According to band alignment (HSE06, as a correction to r2SCAN+rVV10), the Si3As4(100) surface (space group #215) has a minimum band offset relative to silicon (HSE06) of -0.21 eV, an energy barrier for hole transfer from silicon at the most stable face with the HSE06 hybrid functional of -0.21 eV and a CBO vs Si (HSE06, most stable facet) of -0.03 eV.
According to band alignment (HSE06, as a correction to r2SCAN+rVV10), the CuIn2AsTe2(001) surface (space group #119) has a minimum band offset relative to silicon (HSE06) of -0.41 eV, an energy barrier for hole transfer from silicon at the most stable face with the HSE06 hybrid functional of -0.41 eV and a CBO vs Si (HSE06, most stable facet) of -0.11 eV.
According to band alignment (HSE06, as a correction to r2SCAN+rVV10), the LaPrCr2O6(010) surface (space group #26) (remark: 4f levels left out) has a minimum band offset relative to silicon (HSE06) of 0.71 eV, an energy barrier for hole transfer from silicon at the most stable face with the HSE06 hybrid functional of 0.71 eV and a CBO vs Si (HSE06, most stable facet) of 2.58 eV.